Simulation summary

When PbCuScSe2S (Cmcm) is calculated with r2SCAN shifted to the HSE06 gap + spin-orbit coupling, the theoretical E_onset − E_g is 0.48 eV, the threshold energy for direct absorption of 10 per micrometer is 2.36 eV, the direct contribution to the absorption coefficient at 589 nm is 0.00 per μm and the photovoltaic efficiency limit of a 0.5 μm film from direct optical transitions is 13.8 %.
We ran r²SCAN on BiMo2S2 (P2_1/m) and found that its nearest-neighbour Mo–S distance is 2.35 Å and its nearest-neighbour Bi–Mo distance is 2.99 Å.
We ran r2SCAN+rVV10 shifted to the HSE06 gap on KAgThS3 (Cmcm) and found that its static index of refraction (electronic only) is 2.32, its electronic dielectric constant is 5.40, its index of refraction at 589 nm is 2.45, its optical birefringence (λ → ∞) is 0.187, its 589 nm birefringence is 0.227 and its constringence is 14.
When Tl2Zn(SO4)2·6H2O (P2_1/c) is calculated with r²SCAN, the electron effective mass in a direction tilted 12 degrees from the a axis is 0.69 m_0, the electron effective mass m_e* at 12° from the (001) normal is 0.89 m_0 and the electron effective mass m_e* along the b direction is 2.0 m_0.
We ran r2SCAN+U on C-type CrP3O9 and found that its theoretical VBM–CBM gap is 3.58 eV.
We ran r2SCAN+rVV10 on Ca8As5At (I-4) and found that its theoretical VBM–CBM gap is 1.87 eV.
When Gd3Co2Ge4 (C2/m) is calculated with r²SCAN, the second-order elastic constant C11 is 148 GPa, the second-order elastic constant C12 is 79.5 GPa, the second-order elastic constant C13 is 41.7 GPa, the second-order elastic constant C22 is 185 GPa, the second-order elastic constant C23 is 36.8 GPa and the second-order elastic constant C33 is 203 GPa.
When RbZnCrCl6 (P312) is calculated with r2SCAN+U+rVV10, the E_hull is 37 meV per atom and the mass density is 2.82 g/cc.
We ran r²SCAN on TaMnB4 (P6/mmm) and found that its occupation n_5d per Ta atom is 3.9, its centre of gravity of the occupied Ta 5d states with respect to the Fermi energy is -4.99 eV, its occupation n_3d per Mn atom is 5.6, its centre of gravity of the occupied Mn 3d states with respect to the Fermi energy is -3.47 eV, its occupation n_2p per B atom is 2.6 and its centre of gravity of the occupied B 2p states with respect to the Fermi energy is -6.45 eV.
When Ba4OSe2S (Imma) is calculated with r2SCAN+rVV10, the occupation n_3p per S atom is 5.4 and the band center ε_3p − E_VBM of occupied S states is -1.40 eV.
We ran r2SCAN+U shifted to the HSE06 gap on MnP2O7 (P21/c) and found that its threshold energy for direct absorption of 1 per micrometer is 3.70 eV, its theoretical E_onset − E_g is 0.00 eV, its threshold energy for direct absorption of 10 per micrometer is 3.84 eV, its direct contribution to the absorption coefficient at 589 nm is 0.00 per μm and its photovoltaic efficiency limit of a 0.5 μm film from direct optical transitions is 0.5 %.
When Ba2(NO3)(OH)3 (P-62m) is calculated with r²SCAN, the second-order elastic constant C11 is 76.4 GPa, the second-order elastic constant C12 is 42.7 GPa, the second-order elastic constant C13 is 28.4 GPa, the second-order elastic constant C33 is 91.5 GPa and the second-order elastic constant C44 is 10.2 GPa.